## Li4AlBO2N2 (space group Pmmn)
HSE06 hybrid DFT results
calculated E_gap: 5.0 eV